Computed values

a bilayer of boron phosphide on MoSSe (S-Mo-Se from the bottom) in AbA Ca stacking, sites lettered from the bottom, anions in capitals, strained to a common lattice | HSE06-D3(BJ) on r²SCAN+rVV10 geometries (remark: not checked against measurements; sensitive to the layer spacing, which this method didn't relax) | relative stacking energy (reference: AbA Bc): 58.16 meV per unit cell
a single Ti adatom at a B step (with a triangular microfacet) of Os(0001) | transition-state theory on PBEsol with r²SCAN+rVV10's prefactor (remark: the same calculation in r2SCAN+rVV10 missed its lab check on barriers) | per-path rate constant for interlayer hopping down the step at 25 °C: 0.037 s⁻¹ | per-path rate constant for interlayer hopping down the step at 100 °C: 25 s⁻¹ | per-path rate constant for interlayer hopping down the step at 250 °C: 42000 s⁻¹ | per-path rate constant for interlayer hopping down the step at 400 °C: 2.6e+06 s⁻¹
TaSi2 (space group P6_222), iridium impurity atoms dissolved, rich limits from the elemental reference phases or the onset of spontaneous vacancy formation, neglecting secondary compound phases | PBEsol on r²SCAN geometries (remark: not checked against measurements) | Ta-rich equilibrium activation enthalpy of interstitial diffusion, with its most stable site as the zero of energy: 4.45 eV | Si-rich equilibrium activation enthalpy of interstitial diffusion, with its most stable site as the zero of energy: 5.15 eV
hydroxylated (-111) face of monoclinic-phase ZrO2 bearing 4.5 bridging OH groups per square nanometer, Cl atom (in Cl4Ta; bonded to Ta, and to Zr of the surface; accepting an H bond from O; Cl-Ta 2.47 Å, Cl-surface Zr 2.68 Å) of the adsorbed product of the step O-H* + TaCl5 → O-TaCl4* + HCl, at a coverage of 0.75/nm² | r²SCAN+rVV10 (remark: the product may have lower forms) | H-bond distance as acceptor, measured to the H on the donor O: 2.58 angstrom | height z (z = 0 at the top heavy atom of the adsorbate-free surface): 1.0 angstrom
amorphous Zr2Al2O7, reaction Al-O + H2 → Al-H + H-O of one molecule with one Al-O bond, lowest found in a search over such bonds | rev-vdW-DF2 on r²SCAN+rVV10 geometries (remark: the same calculation in r2SCAN+rVV10 missed its lab check on reaction energies; a learned potential made the glass; the search is unsure in glasses with a metal) | energy of reaction from the separated gas molecule and glass, negative when energetically favored: 0.90 eV
a-Al2SiO5, reaction Si-O + HCl → Si-Cl + H-O of one molecule with one Si-O bond, single reaction site chosen for low E_product, 1.61 Å bond, first shell of attacked Si: 4 O, of leaving O: 1 Si and 1 Al, θ(Si–O–Al) = 113° | PBE0-D3(BJ) on r²SCAN+rVV10 geometries (remark: the same calculation in r2SCAN+rVV10 missed its lab check on reaction energies; a learned potential made the glass; other bonds change too; the search is unsure in glasses with a metal; the molecule splits at another bond first) | energy of reaction from the separated gas molecule and glass, negative when energetically favored: -0.04 eV
GaAl3P4 (space group P-43m), vanadium (V, which isn't a vacancy) on Ga's site, an ordered alloy | r²SCAN | V–P nearest-neighbour bond length for charge +1: 2.35 angstrom | V dopant offset from the lattice site at q = +1: 0.01 angstrom | V–P nearest-neighbour bond length for charge 0: 2.39 angstrom | V dopant offset from the lattice site at q = 0: 0.01 angstrom | V–P nearest-neighbour bond length for charge -1: 2.42 angstrom | V dopant offset from the lattice site at q = -1: 0.10 angstrom
V_N near the a-Al2O3/a-Si3N4 interface, site in the amorphous Si3N4 film, 1.2 Å off interface 2, CN = 3 (Si) | HSE06 (remark: one site in one model; the defect moves or rebonds away from this site; this method missed its lab check) | isotropic Si-29 hyperfine coupling constant of the atom with the largest spin density, charge state 0: -395.0 MHz
GeTe (space group R3m), polar rhombohedral structure, in biaxial tension in (11-20), equal strains in the plane, free along its normal | r²SCAN (remark: past the first instability in r2SCAN) | effective elastic constant of the slowest sound wave at a biaxial strain of 8%: -3.4 GPa | effective elastic constant of the slowest sound wave at a biaxial strain of 10%: -5.6 GPa
amorphous HfO2 film with TaN(001) top and bottom electrodes and 4.8 × 10¹⁴ cm⁻² of extra oxygen, Hf atom (bonded to 6 O at 1.97 to 2.37 Å and 1 N at 2.19 Å; 2.2 Å from the defect's centre; 2.7 Å into the amorphous HfO2 from the electrode's outer plane) at an O vacancy (2.0 Å into the amorphous HfO2 from the electrode's outer plane) in a stack | r²SCAN (remark: one small model of the interface; the stack has a lower, rebuilt form; includes a wider rearrangement of the stack; atoms move off their sites) | q_Bader(Hf) in the ground state: 2.64 e | electron gain Δn at the core-hole site (bands within ~1 eV of E_F): 0.39
SiO2 on a Si(001) substrate (model #2), Si dangling bond (backed by three Si, a centre of the Pb family) near the interface, 1.2 Å into the Si from interface 2, total charge 0, reaction: Si-H + NH3 → Si-NH2 + H2 | HSE06 (remark: one path at one site in one model; the bonds that change differ from those named; not checked against measurements) | initial-state energy E_IS referenced to the isolated neutral passivated dangling bond and NH3(g): 0.22 eV | ΔE_TS relative to a lone neutral passivated DB and NH3 gas: 2.19 eV
gaseous GaMe2(PH3), name: dimethyl(phosphine)gallium | binary-encounter-Bethe (BEB) theory on G0W0 levels//ωB97X-D3(BJ) (remark: not checked against measurements) | total ionisation cross section σ_ion for 8 eV electrons: 0.497 Å² | total ionisation cross section σ_ion for 10 eV electrons: 1.06 Å² | total ionisation cross section σ_ion for 12 eV electrons: 1.91 Å² | total ionisation cross section σ_ion for 15 eV electrons: 3.69 Å² | total ionisation cross section σ_ion for 20 eV electrons: 7.39 Å² | total ionisation cross section σ_ion for 30 eV electrons: 12.2 Å²